First-principles data

HSE06 hybrid DFT run on hexagonal La2O3 (space group P-3m1, No. 164), strontium–yttrium complex (Sr_{La}–Y_{La}), charge 0, spin 1/2, about C1 symmetry, nucleus: Y with 6 O at 2.21 to 2.47 Å, part of the defect, 2.42 Å from the atom with the most spin (remark: a lower, rearranged state exists; the isotropic part lacks core polarization) finished: A_iso(⁸⁹Y) = 10.7 MHz, ⁸⁹Y uniaxial hyperfine constant (A∥ − a_iso)/2 = 0.29 MHz
r²SCAN on HSE06 geometries run on C-type O3Y2, fluorine–fluorine complex (F_{O}–F_{O}), charge -1, spin 1/2, about C1 symmetry, nucleus: Y with 6 O at 2.25 to 2.37 Å, 3.65 Å from the atom with the most spin (remark: hardly checked against measurements for such a metal; the orbital term is left out, and may be large; the isotropic part lacks core polarization) finished: A_iso(⁸⁹Y) = -15.4 MHz, ⁸⁹Y uniaxial hyperfine constant (A∥ − a_iso)/2 = -3.21 MHz
HSE06 hybrid DFT run on wurtzite AlN (space group P63mc), Be on Al's site next to Y on Al's site, charge 0, spin 1/2, about C1 symmetry, nucleus: Y with 5 N at 2.13 to 2.87 Å, part of the defect, 2.19 Å from the atom with the most spin (remark: the isotropic part lacks core polarization) finished: A_iso(⁸⁹Y) = -40.0 MHz, ⁸⁹Y uniaxial hyperfine constant (A∥ − a_iso)/2 = -12.1 MHz
DD-PBE0 on HSE06 geometries run on alpha-Al2O3, gallium–yttrium complex (Ga_{Al}–Y_{Al}), charge +1, spin 1/2, about C1 symmetry, nucleus: Y with 8 O at 2.07 to 3.07 Å, part of the defect, 4.24 Å from the atom with the most spin (remark: the isotropic part lacks core polarization) finished: A_iso(⁸⁹Y) = -5.34 MHz, ⁸⁹Y uniaxial hyperfine constant (A∥ − a_iso)/2 = -1.69 MHz